First-principles data

Formula, Symmetry, Case, Theory, Result
Zr2CoSi2, No. 12, "under uniaxial strain of +1.6% in the [010] direction, other dimensions fixed", PBEsol, minimum optical phonon frequency ω_min at the Γ point (imaginary modes negative) 118.9 cm^-1
SrAgTeCl, No. 129, -, r2SCAN, minimum optical phonon frequency ω_min at the Γ point (imaginary modes negative) 22.15 cm^-1; average electronic part of the relative permittivity 5.964; polarization-averaged long-wavelength refractive index 2.442
Sc3Co6CdIn2, No. 12, -, PET-OMat-S (machine-learned potential), minimum optical phonon frequency ω_min at the Γ point (imaginary modes negative) 72.07 cm^-1
LiSc2TaO6, No. 146, +1.5% (0001) biaxial strain, PBEsol, minimum optical phonon frequency ω_min at the Γ point (imaginary modes negative) 154.3 cm^-1
Mg5ZnO6, No. 187, +1% (11-20) biaxial strain, PBEsol, "minimum optical phonon frequency ω_min at the Γ point (imaginary modes negative) 113.8 cm^-1; average κL at 300 K 26.00 W/m·K; κ_lat ⊥ c at 300 K 25.95 W/m·K; c-axis phonon thermal conductivity κph at T = 300 K 26.12 W/m·K; mean phonon thermal conductivity κph at 300 K, excluding phonon-isotope scattering 26.99 W/m·K"
Ca3CuSn2, P4/mmm, -, SevenNet-l3i5 (machine-learned potential), minimum optical phonon frequency ω_min at the Γ point (imaginary modes negative) 41.38 cm^-1
ScAu4, No. 87, "under uniaxial strain of +2.4% in the [110] direction, other dimensions fixed", HSE06, minimum optical phonon frequency ω_min at the Γ point (imaginary modes negative) 69.16 cm^-1
Nb3Ru, No. 225, external pressure of 10 GPa, HSE06, minimum optical phonon frequency ω_min at the Γ point (imaginary modes negative) 216.1 cm^-1